Simulation summary

rubidium mercury uranium selenide Rb₂HgU₃Se₈ (space group No. 1) by r²SCAN+rVV10 -> total spin moment M_spin with spin–orbit coupling (SOC) 1.84 μB per formula unit